Mn₃Se₄ [Fd3̄m, No. 227] was studied in PET-OMat-S (machine-learned potential), where its bulk elastic modulus equals 64 GPa. MgBe₃S₃Se [Pmm2, No. 25] was studied in PET-OMat-S (machine-learned potential), where its bulk elastic modulus equals 76 GPa. Within DFT (LDA), InAlBSb3 [Cc] is found to have a bulk elastic modulus of 62 GPa. wurtzite SiGe was studied in DFT (LDA), where its bulk elastic modulus equals 86 GPa. CaOsCoC2 [I-4m2] was studied in HISS, where its bulk elastic modulus equals 142 GPa. Ge4RuP4 [P1] was studied in MACE-MPA-0+D3(BJ) (machine-learned potential), where its bulk elastic modulus equals 114 GPa. Ni3Zn3Ga2 [Pmmm] was studied in DFT-r2SCAN, where its bulk elastic modulus equals 147 GPa. Ti₅Ta₄Cu [P4/mmm, No. 123] was studied in MACE-MPA-0 (machine-learned potential), where its bulk elastic modulus equals 126 GPa. Within DFT-PBEsol, Sr₂NiO₃Br [P4/nmm, No. 129] (in the unit cell of Sr₂NiO₃Cl) is found to have a bulk elastic modulus of 92 GPa. Within PET-OMat-S (machine-learned potential), Ag₂Li₂TiS₄ [I4̄2m, No. 121] is found to have a bulk elastic modulus of 39 GPa. Within DFT-r2SCAN, Pd₄InSn₂Sb [Pmm2, No. 25] (in the unit cell of Ni₄InSn₂Sb) is found to have a bulk elastic modulus of 239 GPa. Na₃NpO₄ [Fmmm, No. 69] was studied in DFT-PBEsol, where its bulk elastic modulus equals 70 GPa. IrCuS4 [P2/m] was studied in DFT-r2SCAN, where its bulk elastic modulus equals 67 GPa. CaGdSeS [P4mm] was studied in DFT-PBEsol (remark: not the ground state), where its bulk elastic modulus equals 70 GPa. Within PET-OMat-S (machine-learned potential), TaMnIrRh [I4̄m2, No. 119] (remark: doubtful: it relaxed to a cell whose proportions differ from the given one's by over 8%) is found to have a bulk elastic modulus of 200 GPa. Within PET-MAD-S 1.6 (machine-learned potential), PbSiCl₆ [Fm3̄m, No. 225] is found to have a bulk elastic modulus of 32 GPa. Mg₄SnS₂Se₃ [R3̄m, No. 166] was studied in PET-OMat-S (machine-learned potential), where its bulk elastic modulus equals 62 GPa. Within SevenNet-0 (machine-learned potential), AuSn₄P₂ [C2/m, No. 12] is found to have a bulk elastic modulus of 53 GPa. LaPd₅ [F4̄3m, No. 216] was studied in DFT-HSE06, where its bulk elastic modulus equals 126 GPa. Within PET-OMat-S (machine-learned potential), LaPdGeN [P4/nmm] is found to have a bulk elastic modulus of 117 GPa. YNiAl₄Sn₂ [R3̄m, No. 166] was studied in DFT-PBEsol, where its bulk elastic modulus equals 80 GPa. Within DFT-PBEsol, Cd₂Mg₂SSe₃ [P3m1, No. 156] is found to have a bulk elastic modulus of 52 GPa. Within SevenNet-l3i5 (machine-learned potential), MgY₂HfO₆ [R3̄, No. 148] is found to have a bulk elastic modulus of 100 GPa. Within PET-MAD-S 1.6 (machine-learned potential), Ba₃ZnAlSn₂ [Imm2, No. 44] is found to have a bulk elastic modulus of 32 GPa. Within PET-OMat-S (machine-learned potential), Cu₇Ni [Fm3̄m, No. 225] is found to have a bulk elastic modulus of 152 GPa. CaAuIn₃ [I4mm, No. 107] was studied in MACE-MPA-0 (machine-learned potential), where its bulk elastic modulus equals 46 GPa. NbMnNiAl [F-43m] was studied in DFT-HSE06 (remark: doubtful: a missing or small moment may come from starting with too little spin, or none), where its bulk elastic modulus equals 201 GPa. Hg2Mg5S7 [I-4m2] was studied in DFT-r2SCAN, where its bulk elastic modulus equals 59 GPa. Within PET-OMat-S (machine-learned potential), TiIr₂B₄ [Immm, No. 71] is found to have a bulk elastic modulus of 282 GPa. Ca2AlNbO6 [Fm-3m] was studied in DFT (LDA), where its bulk elastic modulus equals 201 GPa. When Fe0.8Ni0.2 (alloy, ε (hcp), P63/mmc) is measured, the bulk modulus is 171.8 GPa (high-pressure phase, extrapolated to zero pressure, diamond-anvil XRD). Fe4Ni [I4/m] was studied in EAM (force field), where its bulk elastic modulus equals 162 GPa. Within DFT-PBEsol, CsPuCO5 [P63/mmc] is found to have a bulk elastic modulus of 33 GPa.